{"formula": "SrGdO4", "sg": "Cm", "xc": "PBEsol", "average nearest-neighbor distance at the 8-coordinate Gd site [Å]": 2.451}